rVV10 run on MgAg4P2 (P42/mnm) finished: mean density of states in a window of roughly ±0.4 eV centred on EF = 0.141 states/eV per atom